Simulation summary

trigonal Hf2ZrSe6 (P-3m1, no. 164), neutral Zr vacancy defect, 36 atoms per supercell by PBE+D3(BJ) (remark: doubtful: the moment doesn't fit the electron count, so bands are partly filled on this k-mesh) -> total magnetization of the cell 1.751 Bohr magnetons, maximum spin magnetic moment on a single atom 0.182 Bohr magnetons
ZrO2 (P42/nmc), Y substituting for Zr, 1 in 8 by r²SCAN+rVV10 -> total magnetization of the cell 0.994 Bohr magnetons, maximum spin magnetic moment on a single atom 0.071 Bohr magnetons
tetragonal ZrOS (P4/nmm, no. 129), As-on-S substitution, substitution level 1/8 by r2SCAN (remark: doubtful: the moment doesn't fit the electron count, so bands are partly filled on this k-mesh) -> total magnetization of the cell 0.555 Bohr magnetons, maximum spin magnetic moment on a single atom 0.114 Bohr magnetons
WMoS2Se2 (P-6m2), neutral Mo vacancy, 24-atom cell by PBEsol (remark: doubtful: the moment doesn't fit the electron count, so bands are partly filled on this k-mesh) -> total magnetization of the cell 1.812 Bohr magnetons, maximum spin magnetic moment on a single atom 0.270 Bohr magnetons
tetragonal CuAlCr4S8 (I-4m2, no. 119), Co-on-Cr substitution, substitution level 1/8 by PBE -> total magnetization of the cell 21 Bohr magnetons, maximum spin magnetic moment on a single atom 2.673 Bohr magnetons
alpha-CsHF2, neutral Cs vacancy defect, 32 atoms per supercell by PBEsol -> total magnetization of the cell 0.992 Bohr magnetons, maximum spin magnetic moment on a single atom 0.039 Bohr magnetons
trigonal MgZn3O4 (P3m1, no. 156), Ag-on-Mg substitution, substitution level 1/4 by PBEsol -> total magnetization of the cell 0.997 Bohr magnetons, maximum spin magnetic moment on a single atom 0.299 Bohr magnetons
trigonal HfSnSe4 (P-3m1, no. 164), Sb-on-Sn substitution, substitution level 1/4 by PBE+rVV10L (remark: doubtful) -> total magnetization of the cell 0.305 Bohr magnetons, maximum spin magnetic moment on a single atom 0.038 Bohr magnetons
cubic Ba2ZrSnO6 (Fm-3m, no. 225), neutral Zr vacancy defect, 40 atoms per supercell by r2SCAN (remark: doubtful: the moment doesn't fit the electron count, so bands are partly filled on this k-mesh) -> total magnetization of the cell 3.649 Bohr magnetons, maximum spin magnetic moment on a single atom 0.347 Bohr magnetons
monoclinic GeSi15 (Cm, no. 8), neutral Si vacancy defect (site 7 of 15), 48 atoms per supercell by HSE06 (remark: doubtful) -> total magnetization of the cell 1.998 Bohr magnetons
tetragonal HfTi3O8 (P-4m2, no. 115), Nb-on-Ti substitution (site 2 of 2), 16.7% Nb-doped by PBEsol (remark: doubtful) -> total magnetization of the cell 0.126 Bohr magnetons, maximum spin magnetic moment on a single atom 0.036 Bohr magnetons
cristobalite SiO2 (P41212, no. 92), B-on-Si substitution, substitution level 1/8 by PBEsol -> total magnetization of the cell 1 Bohr magnetons, maximum spin magnetic moment on a single atom 0.252 Bohr magnetons
trigonal HfSnSSe3 (P3m1, no. 156), Br-on-Se substitution (site 2 of 3), 8.33% Br-doped by r²SCAN+rVV10 (remark: doubtful) -> total magnetization of the cell 0.334 Bohr magnetons, maximum spin magnetic moment on a single atom 0.059 Bohr magnetons
hexagonal WSTe (P-6m2, no. 187), neutral W vacancy defect (next to 6 Te), 36 atoms per supercell by LDA (remark: doubtful) -> total magnetization of the cell 0.156 Bohr magnetons, maximum spin magnetic moment on a single atom 0.021 Bohr magnetons
MgO, neutral Mg vacancy defect, 32 atoms per supercell by r²SCAN+rVV10 -> total magnetization of the cell 2 Bohr magnetons, maximum spin magnetic moment on a single atom 0.180 Bohr magnetons
willemite-II Si3N4, neutral N vacancy defect, 28 atoms per supercell by rSCAN -> total magnetization of the cell 1 Bohr magnetons, maximum spin magnetic moment on a single atom 0.111 Bohr magnetons
GeSi2O6 (C2), N substituting for O (site 2 of 3), 16.7% N by PBEsol -> total magnetization of the cell 1 Bohr magnetons
rhombohedral Mg2CdZnS4 (R-3m, no. 166), Cl-on-S substitution (next to 3 Cd and 3 Mg), 25% Cl-doped by revPBE (remark: doubtful) -> total magnetization of the cell 0.250 Bohr magnetons, maximum spin magnetic moment on a single atom 0.159 Bohr magnetons
monoclinic AlBN2 (Cm, no. 8), O-on-N substitution (site 5 of 6), substitution level 1/18 by rev-vdW-DF2 (remark: doubtful) -> total magnetization of the cell 0.333 Bohr magnetons, maximum spin magnetic moment on a single atom 0.032 Bohr magnetons
rocksalt MgS, As-on-S substitution, 3.7% As-doped by PBEsol+D3 -> total magnetization of the cell 1 Bohr magnetons, maximum spin magnetic moment on a single atom 0.214 Bohr magnetons
demicheleite-(Br) (BiSBr) (Pnma), neutral S-on-Br antisite, 24-atom cell by r²SCAN+D3(BJ) -> total magnetization of the cell 0.998 Bohr magnetons, maximum spin magnetic moment on a single atom 0.493 Bohr magnetons
monoclinic ZnAl6SnN8 (Pm, no. 6), neutral N vacancy defect (site 3 of 6), 32 atoms per supercell by TPSS (remark: doubtful: the moment doesn't fit the electron count, so bands are partly filled on this k-mesh) -> total magnetization of the cell 0.704 Bohr magnetons, maximum spin magnetic moment on a single atom 0.068 Bohr magnetons
Zr2HfSiO8 (Cmmm), Nb substituting for Hf, 1 in 4 by vdW-DF-C09 -> total magnetization of the cell 1 Bohr magnetons, maximum spin magnetic moment on a single atom 0.747 Bohr magnetons
hexagonal Li3P, Cd-on-Li substitution (9-fold site), +2% (0001) epitaxial strain, dopant fraction 1/54 by HSE06 (remark: doubtful) -> total magnetization of the cell 1 Bohr magnetons
TaNbO5 (P21/m), neutral Ta vacancy, 28-atom cell by PBE (remark: doubtful: the moment doesn't fit the electron count, so bands are partly filled on this k-mesh) -> total magnetization of the cell 2.875 Bohr magnetons, maximum spin magnetic moment on a single atom 0.583 Bohr magnetons
rhombohedral MgSnN2 (R3m, no. 160), neutral Sn vacancy defect, 64 atoms per supercell by r²SCAN+D3(BJ)-ATM -> total magnetization of the cell 4 Bohr magnetons, maximum spin magnetic moment on a single atom 1.084 Bohr magnetons
tetragonal SnPbTe2 (P4/nmm, no. 129), neutral Pb-on-Te antisite defect (next to 5 Pb and 1 Sn), 32 atoms per supercell by PBE (remark: doubtful) -> total magnetization of the cell 0.314 Bohr magnetons, maximum spin magnetic moment on a single atom 0.128 Bohr magnetons
tetragonal MnCr2S4 (I41/amd, no. 141), In-on-Mn substitution, substitution level 1/4 by LDA (remark: doubtful: the moment doesn't fit the electron count, so bands are partly filled on this k-mesh) -> total magnetization of the cell 9.104 Bohr magnetons, maximum spin magnetic moment on a single atom 3.758 Bohr magnetons
C40 CrSi2 (P6222), neutral Si vacancy, 27-atom cell by r2SCAN -> total magnetization of the cell 4.001 Bohr magnetons, maximum spin magnetic moment on a single atom 1.025 Bohr magnetons
tetragonal HfZrSi2O8 (I-4m2, no. 119), neutral H interstitial, 36 atoms per supercell by PBE (remark: doubtful: the moment doesn't fit the electron count, so bands are partly filled on this k-mesh) -> total magnetization of the cell 0.805 Bohr magnetons, maximum spin magnetic moment on a single atom 0.433 Bohr magnetons
trigonal Sc2InN3 (P-3m1, no. 164), Hg-on-In substitution, in-plane biaxial strain of +3%, (0001) orientation (pseudocubic {111}), 1-in-4 substitution by PBE (remark: doubtful) -> total magnetization of the cell 0.000 Bohr magnetons, maximum spin magnetic moment on a single atom 0.000 Bohr magnetons
monoclinic MgSn3Zn2O6 (Pm, no. 6), neutral O vacancy defect (next to 3 Sn and 1 Zn), 24 atoms per supercell by vdW-DF-C09 -> total magnetization of the cell 0.001 Bohr magnetons, maximum spin magnetic moment on a single atom 0.000 Bohr magnetons